First-principles data

According to DFT (r2SCAN), a neutral F interstitial in MgZnSi2O6 [R3] (40-atom cell) has a cell spin magnetic moment of 1 μ_B and a maximum site-projected spin moment of 0.547 μ_B.